First-principles data

At the RPBE on rescaled PBEsol geometries level, a (553)-oriented surface of TiN (titanium mononitride) [Fm-3m, #225] (bulk-terminated steps on Ti-terminated (111) terraces, most stable edge termination in PBEsol at chemical potentials midway between the elemental limits, lowest-coordinated atom Ti (CN = 3), N excess of 0.67 per step period versus bulk plus terraces) (remark: not checked against measurements) shows a γ_surf (chemical potentials midway between the pure elements' limits) of 2.83 J m⁻².
At the r²SCAN+rVV10 level, a free-standing (111) film of 6 cation layers cut from polar orthorhombic (Pca21) ZrO2 (polar axis c, with 1 × (OH⁻ added on the positive face and H⁺ added on the negative face) per 46 Å² cell) (remark: not checked against measurements) shows a γ_surf (mean of both faces, relative to the crystal and free H2O at 0 K) of 1.17 J m⁻², a relative energy (references: bulk monoclinic P21/c and free H2O, 0 K) of 312.6 meV per cation, a bulk energy of the parent phase with respect to monoclinic P21/c bulk of 34.8 meV per cation and a reaction energy relative to the bare film per pair of charges added to the surfaces, with uptake of H2O (negative if favorable) of -2.581 eV.